Simulation summary

A nanosheet of Bi4Te3Se3 (strained +2.25% along both in-plane axes) was studied in WC, where its electron effective mass equals 0.09 m_e.